compound & symmetry & case & method & remark & result \\
\hline
anatase TiO$_{2}$ co-doped with 1 Y substituting for Ti and 1 interstitial Li per 16 formula units & - & space group P1, fully optimized lattice, most stable atomic arrangement found, axes referred to ideal anatase with a ≤ b & PBEsol on r2SCAN+rVV10 geometries & not checked against measurements & average oxygen Born charge along a -3.14 e; site-averaged b-axis Born effective charge of oxygen -3.12 e; Born effective charge along c averaged over all O ions -2.78 e; average lithium Born charge along a 0.97 e; site-averaged b-axis Born effective charge of lithium 0.93 e; Born effective charge along c averaged over all Li ions 0.95 e \\
(110) surface of copper, initially bare, with 1.4 bromine atoms added per square nanometer & - & recoil ejection of Br from the surface, outermost Br atom with 2 Br-Cu bonds to the surface, 3.864 eV recoil along the outward surface normal, 0.72 nm² cell, 0 K, single trajectory & r2SCAN molecular dynamics & - & max. Br restoring force 1.81 eV/Å; height of the Br atom above its initial position when the force peaks 0.60 Å; emission angle with respect to the normal at the moment the bromine escapes the surface 0 degrees; tangential kinetic energy of the bromine atom as it breaks free of the surface 0.00 eV; E$_{kin}$ of the slab at the instant the ejected Br clears the surface 0.14 eV; displacement of the most displaced slab atom as the bromine atom clears the surface 0.18 Å \\
amorphous phase of In-Ga-Zn-O with 2:3:1 cation stoichiometry & - & 12 O atoms (those within 4 Å of the defect) at interstitial H (charge -1; as H on metal; nearest metals Ga at 1.7 Å, In at 2.2 Å, Ga at 2.8 Å, Zn at 2.9 Å and In at 3.0 Å) & DFT-r2SCAN & not checked against measurements; a learned potential made the glass; usually not the lowest form at this charge; includes a lasting rearrangement of the glass; without the cell's charged background, about 0.2 eV higher per unit of positive charge & mean initial-state O 1s core-level shift (CLS) in binding energy vs. the same atoms without the defect 0.08 eV \\
PtAl2 & Fm-3m & Ge migration by the vacancy mechanism, on Al's site, paired with a vacancy of Al & PBEsol on r2SCAN geometries & not checked against measurements & binding energy of the solute–vacancy pair (positive values mean binding) 0.17 eV \\
rhombohedral MoS$_{2}$ & - & lithium-for-molybdenum substitution (Li$_{\mathrm{Mo}}$) & DD-RSH-CAM & - & ε(−/0) − E$_{v}$ 0.13 eV; E$_{c}$ − ε(−/0) 1.19 eV; ε(2−/−) − E$_{v}$ 0.75 eV; E$_{c}$ − ε(2−/−) 0.57 eV \\
amorphous phase of In-Ga-Zn-O with 1:2:1 cation stoichiometry & - & O atom (bonded to 2 In and 1 Ga; to 1 In, 1 Ga and 1 Zn without the defect; 2.54 Å from the defect) at interstitial H (charge -1; as H on metal; nearest metals Ga at 1.6 Å, In at 2.1 Å, Zn at 2.9 Å, Zn at 3.4 Å and Zn at 3.4 Å) & HSE06 on r2SCAN geometries & such values missed their lab check; a learned potential made the glass; usually not the lowest form at this charge; includes a lasting rearrangement of the glass & nuclear quadrupole coupling constant C_Q of ¹⁷O 5.60 MHz \\
Ge & - & hydrogen interstitial (H$_{\mathrm{i}}$), at the measured lattice, charge 0, spin 1/2, about D3d symmetry, nucleus: H with 2 Ge at 1.67 to 1.68 Å, part of the defect, 1.67 Å from the atom with the most spin & DFT-HSE06 & this charge is never the stable one; probably depends on the cell's size & isotropic ¹H HFCC a$_{iso}$ -46.5 MHz; ¹H dipolar hyperfine coupling T (A∥ = a$_{iso}$ + 2T) 12.6 MHz; local spin population from Voronoi analysis 0.080 electrons; PAW-sphere s spin population of the atom -0.011 electrons; p-orbital spin population in the atom's PAW sphere 0.007 electrons \\
gaseous W(CO)4(NCMe) & - & name: (acetonitrile)tetracarbonyltungsten & ωB97M-V without VV10//ωB97X-D3(BJ) & - & dipole moment μ 3.15 D \\